Calculated properties

1. HfSn3SSe7 (Cm, monoclinic): r²SCAN+rVV10 mean distance d_avg of the 6 nearest atoms from the Hf site 2.653 Å
2. MoHfTi2Se8 (Cm, monoclinic): r²SCAN+rVV10 mean distance d_avg of the 6 nearest atoms from the Hf site 2.640 Å